DFT results

Crystal; Symmetry; System; Method; Remark; Result
rubidium silver bromide (RbAg3Br6); P1, No. 1; neutral silver-site vacancy (VAg) (site 1 of 3), pure-element reservoirs, 30-atom supercell; LDA; doubtful: it includes the strain energy of another functional's geometry; ΔEf 1.22 eV
Ca-Cu-Sn compound CaCuSn; P-62m, No. 189; (10-10) surface plane, 12.7 Å thick; vdW-DF3-opt2; -; E_vac − EF 3.27 eV
Ag-Cu compound Ag3Cu; P4/nmm, No. 129; (100) surface plane, 4.3 Å thick; r2SCAN; -; surface energy σ 1.20 J m⁻²
Nb4Ru8LiIn3; Pm-3m; -; optPBE-vdW; -; calculated electronic band gap 0.00 eV
Ti-Rh-Co-Ir compound Ti3RhCo2Ir6; P2/m, No. 10; -; PET-OMat-S (machine-learned potential); -; ΔHf -0.62 eV/atom
Ba2AlSiP(010) surface; P21/m, No. 11; 13.0 Å thick; HSE12; -; CBM depth below vacuum 2.33 eV
Hf-Co-Ag compound Hf4CoAg; P4/mmm, No. 123; (110) surface plane, 4.5 Å thick; mBEEF; doubtful: it includes the strain energy of another functional's geometry; surface energy σ 1.83 J m⁻²
scandium rhodium silicide (ScRh2Si); I4/mmm, No. 139; (100) surface plane, 4.1 Å thick; HSE06; -; density of states within about 0.2 eV of the Fermi energy 0.388 states/eV per atom
In3Al5N6P2; P3m1; -; mBEEF; -; density of states within about 0.4 eV of the Fermi energy 0.051 states/eV per atom
Hf-Co-Al compound Hf2CoAl8; P4/mmm, No. 123; neutral aluminum-site vacancy (VAl) (site 1 of 3), supercell size: 33 atoms; r2SCAN; -; "mean radial shift ⟨Δr⟩ of the defect's first neighbours (negative if inward) -0.019 Å; maximum host-atom displacement 0.056 Å"
SrLaScSnO6; R3, No. 146; -; HSE06; -; "unit cell dimension a 5.754 Å; unit-cell parameter c 13.95 Å; crystal density 6.057 g cm⁻³; mean nearest-neighbour distance 2.134 Å; La–neighbour distance averaged over the 6 closest atoms 2.545 Å; Sc–neighbour distance averaged over the 6 closest atoms 2.095 Å"
bcc chromium metal; -; -; PBEsol; -; density of states within about 0.4 eV of the Fermi energy 0.783 states/eV per atom